{"formula": "monoclinic Nb₃₅WN₁₈(201)", "sg": "Cm, #8", "xc": "DFT-r2SCAN", "E_surf [J m-2]": 2.78}
{"formula": "trigonal Ta₃Ga₂C₂(011̄3)", "sg": "P3̄m1, #164", "xc": "DFT-r2SCAN", "E_surf [J m-2]": 1.69}
{"formula": "monoclinic Sc₂RuGe₂(201̄)", "sg": "C2/m, #12", "xc": "DFT-r2SCAN", "E_surf [J m-2]": 1.08}
{"formula": "orthorhombic HfTa₅N₁₀(010)", "sg": "Amm2, #38", "xc": "DFT-r2SCAN", "E_surf [J m-2]": 0.88}